molysite (FeCl3) by rVV10 (remark: not the ground state) => bulk modulus B 20 GPa